{"compound": "ferroelectric orthorhombic HfO2", "system": "O_i-Ti_Hf, charge state +1, total spin 1/2, approximate point group C1", "method": "r²SCAN on HSE06 geometries", "remark": "this charge is never the stable one; the electron may be partly the host's own", "combined contribution of all hafnium atoms to the net spin magnetisation [electrons]": 0.00, "combined contribution of all oxygen atoms to the net spin magnetisation [electrons]": 1.02, "combined contribution of all titanium atoms to the net spin magnetisation [electrons]": -0.01}